Computed values

When Cd substituting for Zn in BaSr2Zn [C2/m] (1 in 8) is calculated with PET-OMat-S (machine-learned potential), the substitution energy is -0.27 eV. When a Si(Ga) center (site 1 of 6) in monoclinic Ga2TeS [Cm] (1 out of 18) is calculated with DFT (LDA) (remark: doubtful: it includes the strain energy of another functional's geometry), the substitution energy is 1.20 eV. We ran DFT (LDA) on a Li(Cr) center (12-fold site) in cubic Cr23C6 [Fm-3m] (1 out of 23) and found that its substitution energy is -0.04 eV. When a Cu(Pt) center (10-fold site) in orthorhombic MoPt2Si3 [Pmc21] (1 out of 8) is calculated with DFT-PBEsol, the substitution energy is 1.49 eV.